Simulation summary

rev-vdW-DF2 run on MgGa2SnO6 [P-3m1] finished: calculated band gap = 0.45 eV
r²SCAN+D3(BJ) run on Bi3S4 [R-3m, rhombohedral], under biaxial strain of +1.6% in the (0001) plane finished: calculated band gap = 0.00 eV
MVS run on YFe2Ge2 [I4/mmm, tetragonal], +2.25% equibiaxial strain in (001), other strain components zero finished: calculated band gap = 0.00 eV [experiment: unstrained YFe2Ge2 (ThCr2Si2 type, I4/mmm): band gap 0 eV (a metal, no gap)]
HSE06 run on MoAsP [P2/c, monoclinic], fixed NbAsP cell finished: calculated band gap = 0.00 eV